DFT results

Q: What does GGA-PBEsol give for MnZnS2 (space group #8) (+1.5% biaxial strain in the (001) plane, other dimensions held) (remark: doubtful)?
A: The mean electron effective mass is 1.96 electron masses.

Task: estimate the LDA result for ZnSnO2 (space group #99) (remark: doubtful).
Answer: mean electron effective mass 0.49 electron masses

Q: What does GGA-PBE give for LiLa2RuO6 (space group P21/c)?
A: The mean electron effective mass is 1.52 electron masses.

Task: estimate the GGA-PBE result for Zn2SSe (space group #115).
Answer: mean electron effective mass 0.13 electron masses

Task: estimate the optB88-vdW result for Ba2ScNbO6 (space group #123) (-3% biaxial strain in the (001) plane) (remark: doubtful).
Answer: mean electron effective mass 0.43 electron masses

Task: estimate the r²SCAN result for delafossite copper tantalum nitride (-1% uniaxial strain along [1-100]) (remark: doubtful).
Answer: mean electron effective mass 0.34 electron masses

Q: What does GLLB-SC give for AlSiGeTaO8 (space group I-4m2) (+1% biaxial strain in the (001) plane, other dimensions held)?
A: The mean electron effective mass is 1.29 electron masses.

Q: What does GGA-PBEsol give for ScInY2O6 (space group #146) (-3% biaxial strain in the (10-10) plane)?
A: The mean electron effective mass is 0.48 electron masses.

Task: estimate the r²SCAN result for Al2AsSb (space group R3m) (-1.6% biaxial strain in the (0001) plane).
Answer: mean electron effective mass 0.13 electron masses

Q: What does r²SCAN+rVV10 give for SbFeO3 (space group #160) (+0.75% uniaxial strain along [0001])?
A: The mean electron effective mass is 2.78 electron masses.

Q: What does LDA give for a two-dimensional crystal of MgSnS2 (+2% uniaxial strain along a shortest lattice vector)?
A: The mean electron effective mass is 0.27 electron masses.

Q: What does r²SCAN give for ScGaAl2N4 (space group Cm) (-1.5% uniaxial strain along [010])?
A: The mean electron effective mass is 0.30 electron masses.

Task: estimate the GGA-PBEsol result for a two-dimensional crystal of HSnPO3 (remark: doubtful).
Answer: mean electron effective mass 2.68 electron masses

Q: What does RPBE give for Ga3PAs2 (space group #156) (+0.75% shear strain between [0001] and [1-100])?
A: The mean electron effective mass is 0.05 electron masses.

Q: What does rev-vdW-DF2 give for MgGeO2 (space group P4mm)?
A: The mean electron effective mass is 0.61 electron masses.

Task: estimate the LDA result for GeSi4 (space group #12) (+3% uniaxial strain along [010], other dimensions held).
Answer: mean electron effective mass 0.30 electron masses